wurtzite gallium(III) nitride, Al-Fe pair (Al_Ga–Fe_Ga), charge 0, spin 5/2, about C1 symmetry, nucleus: Ga with 4 N at 1.95 Å, 3.2 Å from the atom with the most spin
functional: r2SCAN on HSE06 geometries
remark: the isotropic part lacks core polarization; in a test radical the isotropic part was over 25% off the all-electron value
gallium-69 contact hyperfine constant: 7.49 MHz
anisotropic part (A∥ − a_iso)/2 of the ⁶⁹Ga hyperfine interaction: 1.01 MHz

tungsten-doped rutile GeO₂ (P42/mnm), 6.25% Ge-site substitution, 2.2×10²¹ cm⁻³, periodic array of neutral dopants, at the undoped r2SCAN lattice, site symmetry mmm, no spin-orbit coupling
functional: HSE06 on r2SCAN geometries
remark: not checked against measurements; another form is close in energy, and other methods may prefer it
doping-induced valence band edge shift (aligned at the host cores): -0.025 eV
spectral weight PKm(k) of the valence band edge state: 99 %
atom-projected weight of W at the valence band edge EV: 0.1 %
minority-minus-majority spin splitting of the valence band maximum (VBM): 0.022 eV
energy shift of the bottom of the conduction band on doping, with the cores of the host atoms lined up: 0.260 eV
CBM spectral weight: 92 %

AlN(101̄0) fully covered with Al–NH₂ and N–H groups (one adsorbate per top-layer Al or N), band of the rock of CH3 bonded to N (the 2nd highest in wavenumber of 3 such; 3 modes per cell) at the reacting site after the step N-H* + Hf(NMe2)4 → N-Hf(NMe2)3* + HNMe2, 0.9 nm² cell
functional: rev-vdW-DF2
remark: the product may have lower forms
ω_harm (intensity-weighted mean): 1118 cm⁻¹

Ge(111) bearing one H per top Ge atom, following adsorption of 1.6 H per nm², removal of one surface atom as GeH2(g), 1.25 nm² cell
functional: HSE06//r2SCAN+rVV10
remark: not checked against measurements; a rebuilt layer, which a real surface needn't reach; an upper bound
lowest removal energy found among the sites, with any ligands supplied by the surface: 3.52 eV

low-cristobalite SiO₂(101) carrying 4.9 single (Q³) SiOH groups per 100 Å², reaction O-SiHMe2* + H2O → O-SiMe2(OH)* + H2 (co-reactant's ligand exchange; following O-H* + SiH2Me2 → O-SiHMe2* + H2; the grafted Si is bonded to one O of the surface), 1.63 nm² cell
functional: r2SCAN+rVV10
remark: not checked against measurements
E(pre-reaction complex) − E(surface) − E(gas-phase reactant): -0.71 eV
reaction energy from separated reactants to separated products: -1.46 eV
ΔE_rxn from separated reactants to products still adsorbed on the surface: -1.52 eV
gaseous product desorption energy: 0.07 eV

amorphous In-Ga-O with In:Ga = 1:1, Ga atom (with a share of the trapped electrons; neighbours O at 1.84, 1.92 and 1.96 Å; nearest metal In at 2.62 Å; 1.5 Å from the defect) at an O vacancy holding one H (charge -1; as H on metal; the missing O was bonded to 2 In and 1 Ga; nearest metals Ga at 1.5 Å, In at 1.8 Å, In at 2.3 Å, Ga at 3.0 Å and Ga at 3.3 Å)
functional: r²SCAN
remark: such values missed their lab check; a learned potential made the glass; it may ionize in a larger cell; metals trap two of the electrons, and in HSE06 such forms are almost never as stable as charge +1
C_Q(⁷¹Ga): -19.5 MHz
quadrupolar asymmetry: 0.20

PCl₃ precursor or reactant on an unpassivated monoclinic HfO₂(1̄11) surface, coverage 0.76 per nm², intact
functional: rev-vdW-DF2//r2SCAN+rVV10
remark: not checked against measurements; at best metastable, as a reacted form is lower in r2SCAN+rVV10
ΔE_ads (negative means binding): -0.90 eV

Ru/o-HfO₂/Ru stack in short circuit ((111)-oriented Pca2_1 film, (0001)-oriented metal), 6 cation planes thick, hcp Ru strained to fit the film, abrupt single-domain model, polarization counted from cubic fluorite, with 1/2 F added for each outermost cation at its top interface, at the bottom electrode
functional: PBEsol with a finer k-mesh on r2SCAN+rVV10 geometries
remark: the same calculation in r2SCAN+rVV10 missed its lab check; includes any change in the interface's bonding
n-type SBH difference between polarization states (away from minus toward the electrode): -0.15 eV

hydroxylated wurtzite ZnO(0001) (5.6 bridging OH/nm²), surface Zn atom (bonded to 4 O, and to O of the adsorbate; 1.2 Å below the adsorbate-free surface's top heavy atom) beside reacted H2O2 (split into HO2 (on Zn) and H (on O)), coverage 0.92 per nm²
functional: r2SCAN+rVV10
remark: the slab has an unscreened polarization field; other products may be lower
shortest Zn–O bond: 2.01 Å
longest Zn–O bond: 2.25 Å
bond length between surface Zn and adsorbate O: 2.09 Å

4H-silicon carbide, Cl-O pair (Cl_C–Oᵢ), 4H polytype, charge 0, Cs symmetry
functional: RPBE at r2SCAN's lattice
average O–Si bond length over 2 bonds to the defect O: 1.706 Å

the reaction CH3OH* → CH3O* + H* on Ir(211) precovered with 1.6 acac per nm², 1.82 nm² cell, acac: acetylacetonate
functional: optB88-vdW//rev-vdW-DF2
remark: not checked against measurements; the layer has a lower arrangement that the search missed; the search may have missed a lower arrangement of the layer
ΔEr (each adsorbed species calculated separately): -0.48 eV

F-terminated Si(100)-(2×1) (one F per dimer atom), one impact of a neutral 50 eV Ar atom, incident along the normal, on a line that passes 1.28 Å from F 1.5 Å above the top and 1.26 Å from Si at the top, slab at 0 K
functional: RPBE on r2SCAN geometries
remark: not checked against measurements; not converged with the k-mesh; one trajectory, not a mean
lasting change in total energy on going from the undisturbed target and free incident particle to the relaxed target plus any departed particles at rest: 9.53 eV